Computed values

- monoclinic HfO2 (P21/c), Ba on Hf's site next to interstitial Li, charge 0, spin 1/2, about C1 symmetry, nucleus: Hf with 7 O at 2.02 to 2.22 Å, 2.17 Å from the atom with the most spin: PBEsol on HSE06 geometries (remark: this charge is never the stable one; the isotropic part lacks core polarization) isotropic ¹⁷⁷Hf hyperfine coupling a -9.67 MHz, axial ¹⁷⁷Hf hyperfine coupling b (A∥ = a + 2b) -0.45 MHz
- Ru(0001) with no preadsorbed species, band of the antisymmetric Ru-O stretch of O bonded to two Ru (one mode per cell) at the reacting site after the step RuO4 → RuO3* + O*, cell area 1.0 nm²: PBEsol (remark: not checked against measurements; the product may have lower forms) infrared intensity (per cell, field normal to the surface) 0.9 km/mol
- ordered Hf0.5Zr0.5O2 (Pc, monoclinic), fluorine–yttrium complex (F_O–Y_Hf), polar orthorhombic phase, Hf and Zr in alternate (001) planes, charge -1, spin 1/2, on the O site with 1 Hf and 2 Zr at a mean 2.11 Å, about C1 symmetry, nucleus: Zr with 6 O at 2.11 to 2.39 Å and 1 F at 2.18 Å, with the most spin: r2SCAN on HSE06 geometries (remark: this charge is never the stable one) net spin on the atom (in its Voronoi cell) 0.399 electrons
- bare (110)-oriented molybdenum surface, surface Mo atom (bonded to 10 Mo, and to O of the adsorbate; 0.1 Å above the adsorbate-free surface's top heavy atom; one of 2 alike) beside intact adsorbed (3-aminopropyl)triethoxysilane, adsorbed at a surface density of 0.65 × 10¹⁴ per cm²: r2SCAN on r2SCAN+rVV10 geometries Bader charge of Mo (ground state) 0.17 e, Bader charge of Mo (with the core hole, counting its charge) -0.27 e
- amorphous In-Ga-Zn oxide (In:Ga:Zn = 1:4:1), Zn atom (bonded to 5 O; 2.60 Å from the defect) at an O vacancy holding one H (charge +1; as H on metal; the missing O was bonded to 3 Ga and 1 Zn; nearest metals Ga at 1.8 Å, Ga at 2.0 Å, Ga at 2.4 Å, Zn at 2.6 Å and Ga at 3.6 Å): r²SCAN (remark: such values missed their lab check; a learned potential made the glass) quadrupole coupling C_Q of ⁶⁷Zn -30.5 MHz, field-gradient asymmetry η 0.60
- supported 5-atom In cluster on adsorbate-free C54-TiSi2(001), putative global minimum, unreacted with the surface: RPBE (remark: the same calculation in r2SCAN+rVV10 missed its lab check; the thin slab distorts; the surface is metastable, as it has a lower form) binding energy per atom against free atoms (positive if bound) 2.09 eV
- gaseous FeF(CO)3, name: tricarbonylfluoroiron: G0W0@ωB97X-D3(BJ)//ωB97X-D3(BJ) (remark: not checked against measurements; a ground state's spin is unsure) binding energy of occupied level 7 (counted from the highest, with levels of like energy grouped) 13.0 eV, binding energy of occupied level 8 (counted from the highest, with levels of like energy grouped) 13.7 eV, binding energy of occupied level 9 (counted from the highest, with levels of like energy grouped) 15.4 eV, binding energy of occupied level 10 (counted from the highest, with levels of like energy grouped) 15.7 eV, binding energy of occupied level 11 (counted from the highest, with levels of like energy grouped) 16.8 eV, binding energy of occupied level 12 (counted from the highest, with levels of like energy grouped) 16.9 eV
- the reaction Rh(CH2CHCHCH2)(Cp)* + O* → Rh(CH2CHCHCH)(Cp)* + OH* on Rh(111) precovered with 10.2 O per nm², 1.57 nm² cell: r2SCAN+rVV10//rev-vdW-DF2 (remark: the same calculation in rev-vdW-DF2 missed its lab check on clean surfaces' barriers; an adsorbate's ring lies on the surface, and has nearly left its metal; only an estimate, as no saddle converged; the slab's lower magnetic state isn't used) activation barrier from the separately adsorbed reactants 2.33 eV
- ordered AlSb0.125As0.875 (F-43m, cubic), substitutional manganese impurity at the aluminum site (Mn_Al), ordered alloy, 16e Wyckoff site, mixed As3Sb1 coordination shell, average bond length 2.49 Å: DD-RSH-CAM (remark: this method missed its lab check on levels) emission width at 300 K (electron capture at charge 0) 0.22 eV
- β-Ga2O3 (C2/m, monoclinic), substitutional silicon impurity at the oxygen site (Si_O), three-coordinate oxygen site bonded to two tetrahedral gallium atoms, charge-neutral, silicon displaced from the site on relaxation, 1 × 10²⁰ defects per cm³: HSE06 (partly with r2SCAN force constants) + T-matrix and Boltzmann transport (remark: the same calculation in r2SCAN missed its lab check) mean phonon-defect scattering rate (1.5 THz) 3.1 ns⁻¹, mean phonon-defect scattering rate (2 THz) 16 ns⁻¹, mean phonon-defect scattering rate (3 THz) 130 ns⁻¹, mean phonon-defect scattering rate (4 THz) 130 ns⁻¹, mean phonon-defect scattering rate (6 THz) 130 ns⁻¹
- the aqueous oxidation of the Si-As bond of Si(OH)3-AsH2 (a cluster model of arsenic-doped silicon) by peracetic acid, 3 further explicit waters, etchant at 1 mol/L, a second alternative to the lowest path found, multistep oxidation: PBE0-D3(BJ)/SMD//B3LYP-D4 (remark: this method missed its lab check) Gibbs energy barrier at 25 °C (largest rise from the reactants or any minimum reached first) 80.5 kJ/mol
- Si-doped AlAs (F-43m, 6.8×10²⁰ cm⁻³, 3.12% of Al sites substituted), neutral dopants in a periodic supercell, undoped r2SCAN lattice parameters, without SOC: LAK on r2SCAN geometries (remark: the same calculation in HSE06 missed its lab check) optical effective mass (undoped host with as many electrons in rigid bands) 0.432 m_e, unscreened plasma energy (undoped host with as many electrons in rigid bands) 1.48 eV
- monoclinic ZrO2 (P21/c), La on Zr's site next to La on Zr's site, charge -1, spin 1/2, about C1 symmetry, nucleus: O with 2 Zr at 2.18 Å and 1 La at 2.54 Å, with the most spin: HSE06 (remark: this charge is never the stable one) net p spin on the atom (in its PAW sphere) 0.667 electrons
- aqueous hydrolysis of the Si-O bond of the silicon cluster model SiH(SiH3)2-OH, associative mechanism, in pure water, 3 extra water molecules treated explicitly: ωB97M-V/SMD//B3LYP-D4 (remark: this method missed its lab check) electronic energy of the product complex relative to the separated reactants -33.3 kJ/mol
- titanium diffusion in the Cu lattice: RPBE (remark: the same calculation in r2SCAN missed its lab check) activation energy including any defect formation 1.62 eV
- Ga1 N1, arsenic–boron complex (As_N–B_Ga), total spin moment of 1 μB in the +1 charge state and 0 μB in the 0 charge state: HSE06 (remark: such values missed their lab check) emission width at 0 K (electron capture at charge +1) 0.50 eV